Simulation summary

monoclinic BiLaOS2
functional: r²SCAN+D4
D_calc: 6.18 g/cm³

Nb8Ag7O24 (space group R3)
functional: r2SCAN
D_calc: 6.44 g/cm³
decomposition energy ΔE_d (compound minus competing phases): 35 meV per atom
cohesive energy: 5.69 eV per atom
DOS at the Fermi level: 0.46 per eV per atom

SnAlCsO4 (space group P21)
functional: r2SCAN
D_calc: 4.35 g/cm³
decomposition energy ΔE_d (compound minus competing phases): 84 meV per atom
cohesive energy: 5.00 eV per atom

BaThO3 (space group Pnma)
functional: r2SCAN
D_calc: 7.58 g/cm³
decomposition energy ΔE_d (compound minus competing phases): 10 meV per atom
cohesive energy: 6.93 eV per atom
measured: BaThO3 (phase not stated): density 7.66 g/cm³ (given as specific gravity)

RhCu9Al8 (space group R-3m)
functional: r2SCAN
D_calc: 6.03 g/cm³
decomposition energy ΔE_d (compound minus competing phases): 46 meV per atom
cohesive energy: 4.15 eV per atom
DOS at the Fermi level: 0.27 per eV per atom

ordered In0.5Al0.5Se (space group Pnma)
functional: r²SCAN+rVV10
D_calc: 4.61 g/cm³
decomposition energy ΔE_d (compound minus competing phases): 72 meV per atom
cohesive energy: 3.71 eV per atom

SnAlPt8Ge6 (space group Pm)
functional: r2SCAN
D_calc: 13.31 g/cm³
decomposition energy ΔE_d (compound minus competing phases): 21 meV per atom
cohesive energy: 5.27 eV per atom
DOS at the Fermi level: 0.23 per eV per atom

elpasolite LuNaCs2Cl6
functional: r²SCAN+rVV10
D_calc: 3.83 g/cm³
decomposition energy ΔE_d (compound minus competing phases): -32 meV per atom
cohesive energy: 4.04 eV per atom

In2Na2Te3 (space group C2/m)
functional: r2SCAN
D_calc: 4.65 g/cm³
decomposition energy ΔE_d (compound minus competing phases): -20 meV per atom
cohesive energy: 2.75 eV per atom

Sr2Th3CSb3 (space group P63/mcm)
functional: r2SCAN
D_calc: 8.15 g/cm³
decomposition energy ΔE_d (compound minus competing phases): 65 meV per atom
cohesive energy: 5.01 eV per atom
DOS at the Fermi level: 0.78 per eV per atom

PdH (space group F-43m)
functional: r2SCAN
D_calc: 9.59 g/cm³
decomposition energy ΔE_d (compound minus competing phases): -31 meV per atom
cohesive energy: 3.33 eV per atom
DOS at the Fermi level: 0.22 per eV per atom
measured: PdH (Fm-3m): cohesive energy 3.29 eV per atom

Ga2Si2O7 (space group C2/m)
functional: r2SCAN
D_calc: 4.47 g/cm³
decomposition energy ΔE_d (compound minus competing phases): 60 meV per atom
cohesive energy: 5.71 eV per atom

TiHf3PoTe (space group P4mm)
functional: r²SCAN+D4
D_calc: 10.25 g/cm³
decomposition energy ΔE_d (compound minus competing phases): 22 meV per atom
DOS at the Fermi level: 0.55 per eV per atom

Hf4Si3As5 (space group Pm)
functional: r2SCAN
D_calc: 9.05 g/cm³
decomposition energy ΔE_d (compound minus competing phases): 33 meV per atom
cohesive energy: 5.24 eV per atom
DOS at the Fermi level: 0.28 per eV per atom

NiGe2O6 (space group P42/mnm)
functional: r²SCAN+rVV10
D_calc: 6.13 g/cm³
decomposition energy ΔE_d (compound minus competing phases): 44 meV per atom
cohesive energy: 4.89 eV per atom

Co7MnAs23S (space group P1)
functional: r2SCAN
D_calc: 6.67 g/cm³
decomposition energy ΔE_d (compound minus competing phases): 56 meV per atom
cohesive energy: 3.55 eV per atom